Calculated properties

CoFe2Se4 (space group C2/m) was studied in r2SCAN meta-GGA, where its average volume of cobalt atoms by Bader partitioning equals 11.1 Å^3, its average volume of iron atoms by Bader partitioning equals 11.2 Å^3 and its average volume of selenium atoms by Bader partitioning equals 26.1 Å^3.
Within r2SCAN meta-GGA, Ta3BC2 (space group I4/mmm) is found to have an average volume of tantalum atoms by Bader partitioning of 11.1 Å^3, an average volume of boron atoms by Bader partitioning of 11.6 Å^3 and an average volume of carbon atoms by Bader partitioning of 11.7 Å^3.
La4Pt7 (space group C222) was studied in r2SCAN meta-GGA, where its average volume of lanthanum atoms by Bader partitioning equals 20.1 Å^3 and its average volume of platinum atoms by Bader partitioning equals 23.9 Å^3.
Rb2BaMgCl6 (space group P2_1/c) was studied in r2SCAN+rVV10, where its average volume of rubidium atoms by Bader partitioning equals 28.7 Å^3, its average volume of barium atoms by Bader partitioning equals 26.7 Å^3, its average volume of magnesium atoms by Bader partitioning equals 5.6 Å^3 and its average volume of chlorine atoms by Bader partitioning equals 35.4 Å^3.
Within r2SCAN+rVV10, CoNSe (space group C2/m) is found to have an average volume of cobalt atoms by Bader partitioning of 12.2 Å^3, an average volume of nitrogen atoms by Bader partitioning of 17.6 Å^3 and an average volume of selenium atoms by Bader partitioning of 28.8 Å^3.
Sr2CdRuO6 (space group C2/m) was studied in r2SCAN meta-GGA, where its average volume of strontium atoms by Bader partitioning equals 16.5 Å^3, its average volume of cadmium atoms by Bader partitioning equals 13.3 Å^3, its average volume of ruthenium atoms by Bader partitioning equals 9.2 Å^3 and its average volume of oxygen atoms by Bader partitioning equals 13.2 Å^3.
HoCuPb (space group P6_3mc) was studied in r2SCAN meta-GGA, where its average volume of holmium atoms by Bader partitioning equals 17.4 Å^3, its average volume of copper atoms by Bader partitioning equals 18.1 Å^3 and its average volume of lead atoms by Bader partitioning equals 30.4 Å^3.
Within r2SCAN meta-GGA, MgRuIn2 (space group Cmcm) is found to have an average volume of magnesium atoms by Bader partitioning of 6.8 Å^3, an average volume of ruthenium atoms by Bader partitioning of 25.5 Å^3 and an average volume of indium atoms by Bader partitioning of 23.0 Å^3.
Within r2SCAN meta-GGA, L10 PtCd is found to have an average volume of platinum atoms by Bader partitioning of 19.6 Å^3 and an average volume of cadmium atoms by Bader partitioning of 14.4 Å^3.
Ba6BiP2Br3 (space group C2/m) was studied in r2SCAN+rVV10, where its average volume of barium atoms by Bader partitioning equals 30.6 Å^3, its average volume of bismuth atoms by Bader partitioning equals 57.6 Å^3, its average volume of phosphorus atoms by Bader partitioning equals 45.1 Å^3 and its average volume of bromine atoms by Bader partitioning equals 44.8 Å^3.
Within r2SCAN+rVV10, Rb2BaCdBr6 (space group P2_1/c) is found to have an average volume of rubidium atoms by Bader partitioning of 29.3 Å^3, an average volume of barium atoms by Bader partitioning of 27.8 Å^3, an average volume of cadmium atoms by Bader partitioning of 17.0 Å^3 and an average volume of bromine atoms by Bader partitioning of 42.7 Å^3.
AgAu6Ga (space group P4/mmm) was studied in r2SCAN meta-GGA, where its average volume of silver atoms by Bader partitioning equals 15.3 Å^3, its average volume of gold atoms by Bader partitioning equals 18.3 Å^3 and its average volume of gallium atoms by Bader partitioning equals 12.9 Å^3.
BaGa2TeO6 (space group C2/c) was studied in r2SCAN meta-GGA, where its average volume of barium atoms by Bader partitioning equals 23.2 Å^3, its average volume of gallium atoms by Bader partitioning equals 9.3 Å^3, its average volume of tellurium atoms by Bader partitioning equals 17.7 Å^3 and its average volume of oxygen atoms by Bader partitioning equals 16.1 Å^3.
MgGeF6 (magnesium hexafluorogermanate) (space group Fm-3m) was studied in r2SCAN meta-GGA, where its average volume of magnesium atoms by Bader partitioning equals 4.5 Å^3, its average volume of germanium atoms by Bader partitioning equals 5.3 Å^3 and its average volume of fluorine atoms by Bader partitioning equals 15.0 Å^3.
Within r2SCAN meta-GGA, Pd12In3Sb (space group P4/mmm) is found to have an average volume of palladium atoms by Bader partitioning of 16.3 Å^3, an average volume of indium atoms by Bader partitioning of 14.7 Å^3 and an average volume of antimony atoms by Bader partitioning of 16.8 Å^3.
Within r2SCAN meta-GGA, Mg3NiCu2 (space group Cmmm) is found to have an average volume of magnesium atoms by Bader partitioning of 5.7 Å^3, an average volume of nickel atoms by Bader partitioning of 24.2 Å^3 and an average volume of copper atoms by Bader partitioning of 23.4 Å^3.
Within r2SCAN meta-GGA, Fe2Ni8Sn (space group C2/m) is found to have an average volume of iron atoms by Bader partitioning of 10.4 Å^3, an average volume of nickel atoms by Bader partitioning of 11.4 Å^3 and an average volume of tin atoms by Bader partitioning of 15.0 Å^3.
Within r2SCAN+rVV10, CuP10 (space group P-1) is found to have an average volume of copper atoms by Bader partitioning of 14.5 Å^3 and an average volume of phosphorus atoms by Bader partitioning of 20.8 Å^3.
Within r2SCAN+rVV10, Ge4TeSe3 (space group Pmn21) is found to have an average volume of germanium atoms by Bader partitioning of 19.5 Å^3, an average volume of tellurium atoms by Bader partitioning of 31.9 Å^3 and an average volume of selenium atoms by Bader partitioning of 27.9 Å^3.
Within r2SCAN+rVV10, C13H10N2O8 (space group P-1) is found to have an average volume of carbon atoms by Bader partitioning of 8.3 Å^3, an average volume of hydrogen atoms by Bader partitioning of 3.4 Å^3, an average volume of oxygen atoms by Bader partitioning of 16.4 Å^3 and an average volume of nitrogen atoms by Bader partitioning of 14.2 Å^3.
Ti4Ni2N (space group Fd-3m) was studied in r2SCAN meta-GGA, where its average volume of titanium atoms by Bader partitioning equals 10.3 Å^3, its average volume of nickel atoms by Bader partitioning equals 18.3 Å^3 and its average volume of nitrogen atoms by Bader partitioning equals 11.2 Å^3.
Within r2SCAN+rVV10, Ba5Sb3Cl (space group P6_3/mcm) is found to have an average volume of barium atoms by Bader partitioning of 29.9 Å^3, an average volume of antimony atoms by Bader partitioning of 54.0 Å^3 and an average volume of chlorine atoms by Bader partitioning of 29.6 Å^3.
Within r2SCAN meta-GGA, In4GaSn4 (space group P2/m) is found to have an average volume of indium atoms by Bader partitioning of 25.3 Å^3, an average volume of gallium atoms by Bader partitioning of 21.7 Å^3 and an average volume of tin atoms by Bader partitioning of 28.0 Å^3.
Within r2SCAN meta-GGA, Ta2Nb5Pd2 (space group P-1) is found to have an average volume of tantalum atoms by Bader partitioning of 17.5 Å^3, an average volume of niobium atoms by Bader partitioning of 16.4 Å^3 and an average volume of palladium atoms by Bader partitioning of 18.9 Å^3.
La2Y3Ir2 (space group C2/m) was studied in r2SCAN meta-GGA, where its average volume of lanthanum atoms by Bader partitioning equals 29.8 Å^3, its average volume of yttrium atoms by Bader partitioning equals 22.4 Å^3 and its average volume of iridium atoms by Bader partitioning equals 36.2 Å^3.
Ba5Ag2N (space group Fmmm) was studied in r2SCAN+rVV10, where its average volume of barium atoms by Bader partitioning equals 41.5 Å^3, its average volume of silver atoms by Bader partitioning equals 43.4 Å^3 and its average volume of nitrogen atoms by Bader partitioning equals 19.3 Å^3.
Within r2SCAN meta-GGA, La2Co2SiC (space group Immm) is found to have an average volume of lanthanum atoms by Bader partitioning of 22.5 Å^3, an average volume of cobalt atoms by Bader partitioning of 15.5 Å^3, an average volume of silicon atoms by Bader partitioning of 21.5 Å^3 and an average volume of carbon atoms by Bader partitioning of 12.7 Å^3.
NASICON-type BaTi4(PO4)6 was studied in r2SCAN meta-GGA, where its average volume of barium atoms by Bader partitioning equals 24.4 Å^3, its average volume of titanium atoms by Bader partitioning equals 6.8 Å^3, its average volume of phosphorus atoms by Bader partitioning equals 2.7 Å^3 and its average volume of oxygen atoms by Bader partitioning equals 15.6 Å^3.
Within r2SCAN meta-GGA, LaIrSn3 (space group Pmn2_1) is found to have an average volume of lanthanum atoms by Bader partitioning of 23.6 Å^3, an average volume of iridium atoms by Bader partitioning of 26.0 Å^3 and an average volume of tin atoms by Bader partitioning of 26.3 Å^3.
Within r2SCAN+rVV10, C32H22Cd2N6O14 (space group P-1) is found to have an average volume of cadmium atoms by Bader partitioning of 14.3 Å^3, an average volume of carbon atoms by Bader partitioning of 9.1 Å^3, an average volume of oxygen atoms by Bader partitioning of 16.7 Å^3, an average volume of nitrogen atoms by Bader partitioning of 10.8 Å^3 and an average volume of hydrogen atoms by Bader partitioning of 5.9 Å^3.
Within r2SCAN+U, CaMo3(BO3)4 (space group C2) is found to have an average volume of calcium atoms by Bader partitioning of 12.5 Å^3, an average volume of molybdenum atoms by Bader partitioning of 12.0 Å^3, an average volume of boron atoms by Bader partitioning of 1.5 Å^3 and an average volume of oxygen atoms by Bader partitioning of 13.7 Å^3.
Sr2LaInSe5 (space group Cmc2_1) was studied in r2SCAN+rVV10, where its average volume of strontium atoms by Bader partitioning equals 19.9 Å^3, its average volume of lanthanum atoms by Bader partitioning equals 21.7 Å^3, its average volume of indium atoms by Bader partitioning equals 19.5 Å^3 and its average volume of selenium atoms by Bader partitioning equals 35.2 Å^3.